DFT results

Calculations on Bi$_{2}$Sc$_{2}$BaO (P4/mmm, No. 123) with r²SCAN+rVV10 yield a bulk modulus K of 59 GPa.